amorphous InGaZnO$_{4}$ generated with a cooling rate of 3 K/ps, O atom (neighbours Ga at 1.84 Å (which has 4 O), Zn at 1.99 Å (4 O), Zn at 2.07 Å (5 O), Zn at 2.31 Å (5 O); 2.62 Å from the defect) at interstitial H (charge 0; as H on metal; nearest metals Zn at 1.7 Å, Ga at 2.1 Å, Ga at 2.6 Å, In at 2.9 Å and In at 3.3 Å); LAK on r²SCAN geometries (remark: a learned potential made the glass; the structure isn't a minimum in HSE06; this form is never the stable one in HSE06); one-third of the trace of the ¹⁷O hyperfine tensor -30.5 MHz; ¹⁷O hyperfine principal value (smallest in magnitude) -14.3 MHz; intermediate-magnitude ¹⁷O A-tensor principal component -14.6 MHz; largest-magnitude principal component of the oxygen-17 hyperfine interaction -62.6 MHz